First-principles data

compound & space group & system & theory & remark & result \\
\hline
H-covered Ge(111) with one adatom bound to each topmost Ge & - & etch step (*Ge)SiCl3 + H2O(g) → *GeH + SiCl3(OH)(g) (H2O breaking the last Si-Ge back bond), in-plane cell area of 1.25 nm² & r2SCAN+rVV10 & - & change in zero-point energy from the adsorbed reactant to the transition state -0.03 eV; zero-point correction to the barrier measured from the separated reactants 0.00 eV; change in zero-point energy upon adsorption, before reaction 0.03 eV; zero-point contribution to ΔE$_{rxn}$ from separated reactants to separated products -0.02 eV \\
Ti & P6$_{3}$/mmc, hexagonal & interstitial Ir (Ir$_{i}$) diffusion & PBEsol on r2SCAN geometries & not checked against measurements & solution energy at the highest saddle point, relative to bulk Ir 0.65 eV \\
amorphous oxide of In and Ga in the atomic ratio 1:1 & - & Ga atom (bonded to 4 O; 3.55 Å from the defect) at an O vacancy holding one H (charge +1; as H on metal; the missing O was bonded to 1 In and 2 Ga; nearest metals Ga at 1.9 Å, Ga at 1.9 Å, In at 2.4 Å, In at 3.4 Å and Ga at 3.5 Å) & LAK on r2SCAN geometries & such values missed their lab check; a learned potential made the glass & ⁷¹Ga quadrupole coupling C_Q (eQV_zz/h) -25.6 MHz \\
the reaction SiH3Cl* → SiH2Cl* + H* on Si-terminated tetragonal WSi2(112) precovered with 6.4 Br per nm² & - & 1.24 nm² cell & r2SCAN+rVV10//rev-vdW-DF2 & the same calculation in rev-vdW-DF2 missed its lab check on clean surfaces' barriers; the layer has a lower arrangement that the search missed; the surface itself rearranges; the layer rearranges into a higher form than its reference, and a lower one may exist & E$_{a}$,app (from the gas-phase reactant) 0.84 eV \\
Si & - & Ga–vacancy pair (Ga$_{Si}$–V$_{Si}$), most stable geometry for each charge state & DFT (r2SCAN) & - & minimum principal component of the elastic dipole tensor for q = 0 (positive = expansive) -10.4 eV; second-largest principal component of the elastic dipole tensor for charge state 0 (positive if the defect expands the lattice) -4.5 eV; highest principal component of the elastic dipole tensor, P$_{max}$ (charge state 0, positive for expansion of the host) 2.0 eV \\
Rh-substituting Ag at the [001] symmetric tilt Σ5 (310) grain boundary in CsCl-type RhAl & - & solute concentration at the boundary of 1 atom/0.84 nm² & RPBE & not checked against measurements & E$_{seg}$,min (from a substitutional site in bulk RhAl, negative if bound) -1.30 eV \\
rutile GeO$_{2}$:Sb (P42/mnm) with Sb_Ge on 6.25% of Ge sites, 2.2×10²¹ cm⁻³ & - & periodic charge-neutral doping, pristine r2SCAN lattice constants, SOC not included & DFT (r2SCAN) & not checked against measurements & doping-induced valence band edge shift (aligned at the host cores) -0.104 eV; band-unfolding weight of the VBM state 98 %; proportion of the VBM wavefunction residing on Sb 0.0 %; ΔE$_{CBM}$ (doped minus undoped, host cores aligned) -0.166 eV; conduction-band-edge spectral weight after doping 99 %; antimony character of the conduction band edge 7.7 % \\
reduced-density amorphous InGaZnO$_{4}$ (ρ = 5.24 g cm⁻³) & - & Zn atom (neighbours O at 1.91, 1.95 and 2.13 Å; H at 1.68 Å; nearest metal Zn at 2.85 Å; 1.68 Å from the defect) at an O vacancy holding one H (charge 0; as H on metal; the missing O was bonded to 1 In and 2 Zn; nearest metals Zn at 1.6 Å, Zn at 2.0 Å, In at 2.1 Å, Zn at 3.8 Å and In at 4.0 Å) & DFT (r2SCAN) & a learned potential made the glass; it may ionize in a larger cell; this form is never the stable one in HSE06 & s-orbital spin population in the atom's PAW sphere 0.018 electrons; p-orbital spin population in the atom's PAW sphere 0.019 electrons; d-projected spin population within the atomic PAW sphere 0.004 electrons \\
interstitial H in amorphous In2O3 (in cells of 150 atoms) & - & 150-atom supercell, sample 1 & r2SCAN + transition-state theory & a learned potential made the glass; not checked against measurements & kinetic isotope effect for diffusion, D$_{H}$/D$_{D}$, at 100 °C 1.7; kinetic isotope effect for diffusion, D$_{H}$/D$_{D}$, at 200 °C 1.5; kinetic isotope effect for diffusion, D$_{H}$/D$_{D}$, at 300 °C 1.4; kinetic isotope effect for diffusion, D$_{H}$/D$_{D}$, at 400 °C 1.3 \\
a 3-atom Al cluster on W(110), with half a layer of O in threefold hollows (2×1) & - & lowest form found, including any reaction with the surface & DFT-PBEsol & the same calculation in r2SCAN+rVV10 missed its lab check; it reacts with the surface, and a lower structure may well be missing & energy gain per atom on clustering of isolated adatoms (positive if clustering is favourable) 0.64 eV; excess energy per atom relative to the bulk metal -0.23 eV; E$_{bind}$ per atom, free-atom reference (positive = stable) 4.04 eV \\
aqueous cleavage of the Si-Sb bond of SiF3-SbH2 (a cluster model of antimony-doped silicon) by water & - & associative pathway in pure water, 3 extra explicit H2O & LC-ωPBE-D3(BJ)/SMD//B3LYP-D4 & this method missed its lab check & ΔG‡ at 25 °C (maximum rise in G from the reactants or any prior minimum) 59.6 kJ/mol; log10(k$_{Eyring}$/s⁻¹) per bond at 25 °C in pure water 2.4 \\
TaSi$_{2}$ & P6$_{2}$22, hexagonal & Be replacing Ta (Be$_{Ta}$) & DFT (r2SCAN) & - & QTAIM atomic charge q(Be) 1.51 e; μ(Be) 0 Bohr magnetons; V$_{rel}$ -2.3 Å^3; minimum Be-Si distance 2.25 Å; minimum Be-Ta distance 2.77 Å \\
monoclinic (P21/c) Hf0.5Zr0.5O2 with Al on 6.25% of the cation sites and P on 6.25% of the cation sites & - & stress-free, one quasi-random Hf14Zr14Al2P2O64 cell & hybrid DFT (HSE06) & not checked against measurements; a more distorted form of the stress-free monoclinic phase is lower & theoretical band gap (counting any defect levels) 5.45 eV \\
TaC & Fm$\bar{3}$m, cubic & Be replacing C (Be$_{C}$), chemical potentials bounded by the elemental phases or spontaneous vacancy formation, competing compounds not considered & RPBE on r2SCAN geometries & not checked against measurements & defect formation energy of dissolved Be, Ta-rich chemical potentials, bulk Be reference 1.35 eV; defect formation energy of dissolved Be, C-rich chemical potentials, bulk Be reference 1.77 eV \\
reaction Ru(C2H5)Cp(CO)2* + O* → Ru(cyclo[CCHCHCHCH])(C2H5)(CO)2* + OH* on Ru(10-15) precovered with 5.9 O per nm² & - & A = 1.69 nm² & harmonic transition-state theory on optB88-vdW//rev-vdW-DF2 & the same calculation in rev-vdW-DF2 missed its lab check on clean surfaces' barriers; the layer rearranges into a higher form than its reference, and a lower one may exist; the barrier may be far too high, as the path may not begin at the reactant's lowest pose; the search may have missed a lower arrangement of the layer; may be too fast, as any rise to the separated fragments isn't counted & 200 °C forward rate constant per site at unit coverages, log10(k/s⁻¹) -5.5; 300 °C forward rate constant per site at unit coverages, log10(k/s⁻¹) -2.0; 400 °C forward rate constant per site at unit coverages, log10(k/s⁻¹) 0.4 \\
W(110)/w-Al$_{0.67}$Sc$_{0.33}$N(0001)/W(110) capacitor in short circuit & - & 8 cation planes thick, ordered alloy with zigzag chains of the rarer cation, bcc W strained to fit the film, abrupt single-domain model, with 1/3 N removed for each outermost cation at its top interface & r2SCAN+rVV10 & not checked against measurements; such voltages were far off in lab checks, mostly with the wrong sign & (φ$_{n}$^top − φ$_{n}$^bottom)/e at zero displacement field -0.18 V \\
alpha-Al$_{2}$O$_{3}$ & R$\bar{3}$c, rhombohedral & complex formed by Si replacing Al and Zr replacing Al (Si$_{Al}$–Zr$_{Al}$), charge -1, spin 1/2, about C1 symmetry, nucleus: O with 4 Al at 1.88 to 1.97 Å, 3.42 Å from the atom with the most spin & r2SCAN on HSE06 geometries & this charge is never the stable one & ¹⁷O quadrupole coupling constant 2.17 MHz; Voronoi spin population of the atom 0.025 electrons \\
W solute at the Rh(111)∥bcc-Ta(110) CSL interface & - & one solute atom per 0.75 nm², with Ta strained -0.4% and -2.4% to fit a 6:5 surface-cell match at 19.5° rotation & DFT (r2SCAN) & this method missed its lab check; an idealized interface, with no sites tried inside the Ta; the host has moments that may be an artifact; the conductor would break within itself first & Rice-Wang strengthening energy per solute atom (positive = strengthening, negative = embrittling), solute remaining on the Ta surface 2.91 eV; change in the Griffith work of interfacial separation due to the solute (solute on the Ta fracture surface) 0.62 J/m² \\
interstitially incorporated Mo in amorphous GeS$_{2}$ & - & in the 0 charge state, mean over the most stable site of each cell & DFT (r2SCAN) & this method missed its lab check; a learned potential made the glass; the guest binds to a flaw of the glass in some cells & nearest-neighbor distance of Mo 2.11 Å \\
amorphous InGa$_{3}$Zn$_{2}$O$_{8}$ capped with amorphous HfO$_{2}$ & - & Hf atom (bonded to 6 O at 1.98 to 2.22 Å; 2.0 Å from the defect's centre; at the interface) at an O vacancy with added 2 H (charge +4; 1.0 Å into the amorphous HfO2 from the interface) in a stack & r2SCAN ΔSCF on HSE06 geometries & atoms' shifts narrowly missed their lab check; one small model of the interface; includes a wider rearrangement of the stack; the passivant doesn't stay bonded at the defect; the frozen core made Hf's shifts 21% too large in test molecules & Hf 4f core-level shift relative to the same atom in the defect-free structure 0.97 eV \\
amorphous oxide of In and Zn in the atomic ratio 1:5 & - & O atom (bonded to 4 Zn; 3.00 Å from the defect) at an O vacancy holding two H (charge +2; as one H on metal and a hydroxyl; the missing O was bonded to 4 Zn; nearest metals Zn at 1.9 Å, Zn at 2.0 Å, Zn at 2.2 Å, Zn at 2.4 Å and Zn at 2.7 Å) & DFT (r2SCAN) & such values missed their lab check; a learned potential made the glass & nuclear quadrupole coupling constant C_Q of ¹⁷O -3.50 MHz; asymmetry η$_{Q}$ of the quadrupole coupling tensor 0.67 \\
bare Mo(110) & - & C atom (bonded to 3 H and C; one of 3 alike) of intact adsorbed tBuOH, coverage 0.89 per nm² & PBEsol ΔSCF on r2SCAN+rVV10 geometries & its lab check passed, but had no case like this & binding energy of the C 1s photoemission line (zero at the Fermi level, calibrated using one measured line) 284.85 eV \\
second intermediate of Ta–O bond scission in TaO(OH)$_{2}$–OTaO(OH)$_{2}$ (Ta$_{2}$O$_{5}$ cluster model) by aqueous F⁻ & - & 4 further explicit waters, etchant at 1 mol/L, a path on which the metal first binds the new group; at this point: with the bond whole and a new group other than water on the metal & B3LYP-D4/C-PCM & - & internuclear distance of the scissile Ta–O bond to the leaving group 2.146 Å; length of the new Ta-F bond 1.998 Å; angle between the newly formed bond and the leaving-group bond 84 degrees \\
α-cristobalite SiO$_{2}$(101) with a single-silanol density of 4.9 nm⁻² & - & reaction Y-O-H* + ZrCl4 → Y-O-ZrCl3* + HCl (next cycle's ligand exchange; following O-H* + YCp3 → O-Y(C5H5)2* + CpH and then O-Y(C5H5)2* + H2O → O-Y(C5H5)(OH)* + CpH and then O-Y(C5H5)(OH)* + H2O → O-Y(OH)2* + CpH; the grafted Y is bonded to three O and one OH of the surface), simulation cell of area 1.63 nm² & r2SCAN+rVV10 & a surface group had already gained or lost an atom, unlike in the equation; the starting fragment isn't quite the equation's & post-reaction bond distance R(Zr-O) of the newly formed bond 1.83 Å \\